rev-vdW-DF2 predicts that H abstraction from adsorbed Mo((CH3)3CN)2(N(CH3)2)2, giving Mo((CH3)3CN)2(CH3NCH2)(N(CH3)2)* and H*, on Mo(110) at a CH3 precoverage of 5.7 nm⁻² (surface cell area 1.75 nm²) (remark: this method missed its lab check on clean surfaces' barriers; getting through the layer probably has a higher barrier) has an activation barrier from the adsorbed reactant of 0.94 eV and an energy of the transition state relative to the gas-phase reactant of 0.11 eV. optB88-vdW//rev-vdW-DF2 predicts that the reaction CH3CH2I* → CH2CH2I* + H* on Rh(111) precovered with 3.0 CH2CHCH2 per nm² (1.01 nm² cell) (remark: the same calculation in rev-vdW-DF2 missed its lab check on clean surfaces' barriers) has an activation barrier from the adsorbed reactant of 1.15 eV and an energy of the transition state less that on the clean surface, both relative to the gas of 1.27 eV. RPBE//rev-vdW-DF2 gives the cleavage of NH* to H* + N* on Ir(211) predosed to a coverage of 9.1 NH/nm² (surface cell area 1.09 nm²) (remark: the barrier may be too high, as the path starts above the reactants' lowest state; the layer rearranges into a higher form than its reference, and a lower one may exist) an activation barrier from the adsorbed reactant of 1.31 eV and an energy of the transition state less that on the clean surface, both relative to the gas of 1.37 eV. optB88-vdW//rev-vdW-DF2 gives splitting of chemisorbed HN(CH3)2 into adsorbed N(CH3)2 and a hydrogen adatom on Al-terminated NiAl(100) (remark: the same calculation in rev-vdW-DF2 missed its lab check) an activation barrier from the adsorbed reactant of 0.72 eV and an energy of the transition state relative to the gas-phase reactant of -0.73 eV. RPBE//rev-vdW-DF2 gives the reaction cyclo[CCCHCHCH]* → CCHCHCHC* on Al/Cu-terminated θ-CuAl2(101) an activation barrier from the adsorbed reactant of 1.45 eV. r²SCAN+rVV10//rev-vdW-DF2 predicts that the reaction Rh(CH2CHCH2)(CO)2* → Rh(CH2CCH2)(CO)2* + H* on Si-terminated MnP-type RhSi(011) (axes b < a < c) precovered with 3.8 CH2CHCH2 per nm² (1.58 nm² cell) (remark: the same calculation in rev-vdW-DF2 missed its lab check on clean surfaces' barriers; the layer has a lower arrangement that the search missed; the surface itself rearranges; the barrier may be too low, as DFT didn't follow the whole path) has an activation barrier from the adsorbed reactant of 1.63 eV and an energy of the transition state less that on the clean surface, both relative to the gas of 0.68 eV. r²SCAN+rVV10//rev-vdW-DF2 predicts that the elementary step SiCl2CH3* → CH3* + SiCl2* on CoSi2(110) with mixed Co/Si termination (remark: the same calculation in rev-vdW-DF2 missed its lab check) has an activation barrier from the adsorbed reactant of 0.95 eV. r²SCAN+rVV10//rev-vdW-DF2 predicts that the reaction Ru(C6H6)* → Ru* + C6H6* on Al/Ru-terminated RuAl(110) (remark: the same calculation in rev-vdW-DF2 missed its lab check; the slab's lower magnetic state isn't used) has an activation barrier from the adsorbed reactant of 1.02 eV. RPBE//rev-vdW-DF2 gives the dissociation of adsorbed RuCl4 into adsorbed RuCl3 and Cl on Al-precovered Ru(0001) (13.8 Al atoms per nm²) (surface cell area 1.02 nm²) (remark: further bonds break past the saddle) an activation barrier from the adsorbed reactant of 0.38 eV, an energy of the transition state relative to the gas-phase reactant of -3.80 eV and an energy of the transition state less that on the clean surface, both relative to the gas of -0.18 eV. optB88-vdW//rev-vdW-DF2 gives splitting of chemisorbed CH2CHC into adsorbed CHCHC and a hydrogen adatom on Al-terminated Ni2Al3(10-11) (remark: the same calculation in rev-vdW-DF2 missed its lab check) an activation barrier from the adsorbed reactant of 1.07 eV. optB88-vdW//rev-vdW-DF2 predicts that the reaction CHOH* → COH* + H* on Al/Cu-terminated η2-CuAl(001) (axes b < c < a) (remark: the same calculation in rev-vdW-DF2 missed its lab check) has an activation barrier from the adsorbed reactant of 1.58 eV. r²SCAN+rVV10//rev-vdW-DF2 predicts that the decomposition of MoO2Br2* to MoOBr2* + O* over silicon-terminated Mo3Si(110) with preadsorbed molybdenum (17.7 atoms/nm²) (surface cell area 1.35 nm²) (remark: the same calculation in rev-vdW-DF2 missed its lab check on clean surfaces' barriers; it may split as it lands; the barrier may be too high, as the path starts above the reactants' lowest state) has an activation barrier from the adsorbed reactant of 0.47 eV. RPBE//rev-vdW-DF2 gives the reaction SiIN(C(CH3)(NCH(CH3)2))(CH(CH3)2)* → iPr-amd* + SiI* on Ni/Si-terminated NiSi(010) (axes b < a < c) (iPr-amd: N,N'-diisopropylacetamidinate) (remark: the surface itself rearranges; may include a sideways shift of the top layer, which this method favours; only an estimate, as no saddle converged) an activation barrier from the adsorbed reactant of 0.17 eV. RPBE//rev-vdW-DF2 gives the reaction ZrCp2Cl2* → ZrCpCl2* + (Cp)* on Al-terminated D023-ZrAl3(110) (remark: DFT didn't follow the whole path) an activation barrier from the adsorbed reactant of 1.19 eV and an energy of the transition state relative to the gas-phase reactant of 1.18 eV. optB88-vdW//rev-vdW-DF2 predicts that SiH3CH3* → SiH2CH3* + H* on Co/Si-terminated CoSi(100) with 3.2 Me-amd per nm² (1.56 nm² cell, Me-amd: N,N'-dimethylacetamidinate) (remark: the same calculation in rev-vdW-DF2 missed its lab check on clean surfaces' barriers; it may split as it lands; the layer has a lower arrangement that the search missed) has an activation barrier from the adsorbed reactant of 0.74 eV. rev-vdW-DF2 predicts that the decomposition of AlH(CH3)2* to Al(CH3)2* + H* over aluminum-terminated Al3Ta(110) with preadsorbed chlorine (8.6 atoms/nm²) (surface cell area 1.4 nm²) (remark: this method missed its lab check on clean surfaces' barriers; the surface itself rearranges; the layer rearranges into a lower form than its reference; the layer has a lower arrangement that the search missed; counts from the reactant's rearranged layer; may include a further rebuilding of the surface; the barrier may be too low, as DFT didn't follow the whole path) has an activation barrier from the adsorbed reactant of 0.08 eV.